Computed values

amorphous InGaZnO4 generated with a cooling rate of 270 K/ps, O atom (of a hydroxyl; neighbours In at 2.10 Å (which has 6 O), In at 2.13 Å (5 O); H at 0.977 Å; 0.98 Å from the defect) at an O vacancy holding two H (charge +2; as one H on metal and a hydroxyl; the missing O was bonded to 3 Zn; nearest metals Zn at 1.8 Å, Zn at 2.2 Å, Zn at 2.5 Å, Zn at 3.2 Å and In at 3.7 Å); HSE06 on r2SCAN geometries (remark: such values missed their lab check; a learned potential made the glass; the sign means little, as η is near 1); ¹⁷O quadrupole coupling constant (C_Q) 6.23 MHz; EFG asymmetry parameter η 0.88